First-principles data

Crystal; Space group; Case; Theory; Remark; Result; experimental value
BaPt4Ge12; Im-3, no. 204; aluminum at the germanium position (Al_Ge), with 8.33% aluminum; DFT (PBEsol); doubtful: this method may have relaxed the cell to another structure than the given one; D(E) averaged from about 0.4 eV below to about 0.4 eV above EF 0.458 states/eV per atom; -
MgCuSi; P31m, no. 157; neutral antisite copper on the silicon sublattice (Cu_Si) (next to 6 Cu and 3 Mg), periodic cell with 27 atoms; DFT-LDA; -; D(E) averaged from about 0.4 eV below to about 0.4 eV above EF 0.349 states/eV per atom; -
TiPdIn; P6_3/mmc, no. 194; neutral antisite palladium on the titanium sublattice (Pd_Ti), periodic cell with 36 atoms; DFT (r2SCAN); -; D(E) averaged from about 0.4 eV below to about 0.4 eV above EF 0.640 states/eV per atom; -
TaWMo2Ge4Si4; Imm2; -; hybrid DFT (HSE06); -; "D(E) averaged from about 0.4 eV below to about 0.4 eV above EF 0.225 states/eV per atom; ΔE_mix vs. Amm2 WMoGe2Si2 and Amm2 TaMoGe2Si2 5.866 meV per atom"; -
rock salt YbP; -; neutral ytterbium vacancy (V_Yb), periodic cell with 32 atoms; HSE12s; -; D(E) averaged from about 0.4 eV below to about 0.4 eV above EF 0.940 states/eV per atom; -
BaRuRhP2; I-4m2, no. 119; -; DFT (r2SCAN); -; D(E) averaged from about 0.4 eV below to about 0.4 eV above EF 0.359 states/eV per atom; -
Ni9Si2Sb; P4/mmm, no. 123; -; DFT (PBEsol); -; D(E) averaged from about 0.4 eV below to about 0.4 eV above EF 0.584 states/eV per atom; -
Ag3Sn2Sb2; P-1, no. 2; -; DFT (PBEsol); -; D(E) averaged from about 0.4 eV below to about 0.4 eV above EF 0.412 states/eV per atom; -
AuAg2; Fddd, no. 70; -; r2SCAN+SOC; -; D(E) averaged from about 0.4 eV below to about 0.4 eV above EF 0.279 states/eV per atom; -
hexagonal Ni3In; -; tin at the indium position (Sn_In), site fraction 1/6; hybrid DFT (HSE06); -; "D(E) averaged from about 0.4 eV below to about 0.4 eV above EF 0.323 states/eV per atom; spin polarisation of the electronic states near the Fermi level -25.41 %; total spin magnetic moment of the cell 11.35 Bohr magnetons; highest spin magnetic moment among all atomic sites 0.728 Bohr magnetons"; -
In3Se4; R-3m, no. 166; iridium at the indium position (Ir_In) (6-fold site), site fraction 1/12; DFT (r2SCAN); -; D(E) averaged from about 0.4 eV below to about 0.4 eV above EF 0.217 states/eV per atom; -
Ta3W2N5; P-6m2, no. 187; neutral nitrogen vacancy (V_N) (site 1 of 3), periodic cell with 40 atoms; DFT (r2SCAN); -; D(E) averaged from about 0.4 eV below to about 0.4 eV above EF 0.282 states/eV per atom; -
Mg3Si2; P4/mbm, no. 127; arsenic at the silicon position (As_Si), site fraction 1/16; AM05; -; D(E) averaged from about 0.4 eV below to about 0.4 eV above EF 0.312 states/eV per atom; -
CaCu2O3; Pmmn, no. 59; antimony at the copper position (Sb_Cu), site fraction 1/16; hybrid DFT (HSE06); -; D(E) averaged from about 0.4 eV below to about 0.4 eV above EF 0.151 states/eV per atom; -
NbW3S3Se5; Pm, no. 6; arsenic at the sulfur position (As_S) (site 2 of 3), site fraction 1/6; DFT-LDA; -; D(E) averaged from about 0.4 eV below to about 0.4 eV above EF 0.418 states/eV per atom; -
Sc2C; P-3m1, no. 164; -; r2SCAN+rVV10; -; D(E) averaged from about 0.4 eV below to about 0.4 eV above EF 0.726 states/eV per atom; -
Pb2FeNbO6; Amm2, no. 38; -; DFT (PBEsol); not the ground state; "D(E) averaged from about 0.4 eV below to about 0.4 eV above EF 0.260 states/eV per atom; spin polarisation of the electronic states near the Fermi level -45.60 %; highest spin magnetic moment among all atomic sites 3.202 Bohr magnetons"; PbFe0.5Nb0.5O3 (alloy, rhombohedral perovskite, R3): ordered moment 0.8 μB (polycrystal, for Fe, 77 K, neutron diffraction)
Ti3VO8; Immm, no. 71; neutral titanium vacancy (Vac_Ti) (site 2 of 2), periodic cell with 36 atoms; hybrid DFT (HSE06); doubtful: the run may have ended in a false, metastable or unconverged electronic or spin state; "D(E) averaged from about 0.4 eV below to about 0.4 eV above EF 0.156 states/eV per atom; spin polarisation of the electronic states near the Fermi level -52.74 %; highest spin magnetic moment among all atomic sites 0.112 Bohr magnetons"; -
CaLaPt2Ni6B2; P6/mmm, no. 191; neutral boron vacancy (V_B), periodic cell with 36 atoms; DFT (PBEsol); -; D(E) averaged from about 0.4 eV below to about 0.4 eV above EF 0.656 states/eV per atom; -
YCu2O4; C2/c; Ni substituting for Cu, 1 in 8; DFT (PBEsol); doubtful: it relaxed to a cell whose proportions differ from the given one's by over 8%; "D(E) averaged from about 0.4 eV below to about 0.4 eV above EF 0.410 states/eV per atom; spin polarisation of the electronic states near the Fermi level 16.97 %; total spin magnetic moment of the cell 2.265 Bohr magnetons; highest spin magnetic moment among all atomic sites 0.256 Bohr magnetons"; -
Sc4InS2; P2_1/m, no. 11; -; hybrid DFT (HSE06); -; D(E) averaged from about 0.4 eV below to about 0.4 eV above EF 0.478 states/eV per atom; -
Sn3Ge3Si4; Cm; neutral Ge interstitial, 30-atom cell; DFT (PBEsol); -; D(E) averaged from about 0.4 eV below to about 0.4 eV above EF 0.202 states/eV per atom; -
Ti3NiGe2Si2; Pm; Ag substituting for Ni, 1 in 4; hybrid DFT (HSE06); -; D(E) averaged from about 0.4 eV below to about 0.4 eV above EF 0.366 states/eV per atom; -
YCo2Zn10; C2/m; neutral Zn-on-Co antisite, 26-atom cell; DFT (r2SCAN); -; "D(E) averaged from about 0.4 eV below to about 0.4 eV above EF 0.355 states/eV per atom; spin polarisation of the electronic states near the Fermi level -10.31 %; total spin magnetic moment of the cell 4.803 Bohr magnetons; highest spin magnetic moment among all atomic sites 1.669 Bohr magnetons"; -